Computed values

ScCoSn [Fmmm] was studied in DFT (PBEsol), where its volume equals 17.2 Å³ per atom.